First-principles data

| crystal | case | functional | remark | result |
|---|---|---|---|---|
| O vacancy with 2 N in place of 2 O beside it near the interface of Al2O3 on As-terminated In0.5Ga0.5As(001) | in amorphous Al₂O₃, 1.0 Å from interface 1, where the upper (001) face of In₀.₅Ga₀.₅As, terminated by As, meets Al₂O₃ | HSE | one site in one model; one charge is only metastable; the glass itself may hold the carrier; includes a wider rearrangement of the stack; its depth differs with its charge; this method missed its lab check | energy of the 0/-2 transition level relative to the valence-band edge of In₀.₅Ga₀.₅As 1.16 eV |
| an In vacancy near the interface of pseudomorphic In0.5Ga0.5As on InP(001) | 2.2 Å into the In0.5Ga0.5As from interface 1, at a site bonded to 4 As | r²SCAN | one site in one model; one charge is only metastable; a nearby site is lower; a lower state of another sort isn't counted; the same calculation in HSE06 missed its lab check | energy of the -2/-3 transition level relative to the valence-band edge of In₀.₅Ga₀.₅As 0.42 eV |